{"formula": "gaseous GaCl(OH)2", "case": "name: chlorodihydroxogallium", "xc": "binary-encounter-Bethe (BEB) theory on Hartree-Fock orbitals with an ωB97M-V threshold", "remark": "not checked against measurements", "total cross section for ionization by electron impact at 100 eV [Å²]": 8.70, "total cross section for ionization by electron impact at 200 eV [Å²]": 7.42, "total cross section for ionization by electron impact at 500 eV [Å²]": 4.71, "total cross section for ionization by electron impact at 1000 eV [Å²]": 2.99}
{"formula": "gaseous BEt3", "case": "name: triethylborane", "xc": "binary-encounter-Bethe (BEB) theory on Hartree-Fock orbitals with an ωB97M-V threshold", "remark": "not checked against measurements", "total cross section for ionization by electron impact at 100 eV [Å²]": 18.3, "total cross section for ionization by electron impact at 200 eV [Å²]": 14.4, "total cross section for ionization by electron impact at 500 eV [Å²]": 8.35, "total cross section for ionization by electron impact at 1000 eV [Å²]": 5.04}
{"formula": "gaseous CoOBr2", "case": "name: dibromooxocobalt", "xc": "binary-encounter-Bethe (BEB) theory on Hartree-Fock orbitals with an ωB97M-V threshold", "remark": "not checked against measurements; its ionization threshold is unsure; Hartree-Fock's electronic state may differ from DFT's", "total cross section for ionization by electron impact at 100 eV [Å²]": 10.5, "total cross section for ionization by electron impact at 200 eV [Å²]": 8.47, "total cross section for ionization by electron impact at 500 eV [Å²]": 5.12, "total cross section for ionization by electron impact at 1000 eV [Å²]": 3.16}
{"formula": "gaseous GeCl3(OCH2CF3)", "case": "name: trichloro(2,2,2-trifluoroethoxy)germane", "xc": "binary-encounter-Bethe (BEB) theory on Hartree-Fock orbitals with an ωB97M-V threshold", "remark": "not checked against measurements", "total cross section for ionization by electron impact at 100 eV [Å²]": 17.9, "total cross section for ionization by electron impact at 200 eV [Å²]": 15.1, "total cross section for ionization by electron impact at 500 eV [Å²]": 9.26, "total cross section for ionization by electron impact at 1000 eV [Å²]": 5.72}